Calculations on (10-10)-oriented β-Si3N4 with HBr adsorbed on its bare surface to an areal density of 4.5 nm⁻² (surface unit cell of 1.32 nm²) with HSE06//r2SCAN+rVV10 (remark: a rebuilt layer, which a real surface needn't reach) yield a highest occupied level of the slab's upper half (relative to vacuum) of -6.90 eV and a lowest unoccupied level of the slab's upper half (relative to vacuum) of -1.59 eV.
With r2SCAN+rVV10, we obtain for pristine InP(110) after adsorption of 8.2 HCl/nm² (surface unit cell of 1.47 nm²) (remark: a rebuilt layer, which a real surface needn't reach; this method missed its lab check on level shifts) a highest occupied level of the slab's upper half (relative to vacuum) of -5.94 eV and a lowest unoccupied level of the slab's upper half (relative to vacuum) of -4.03 eV.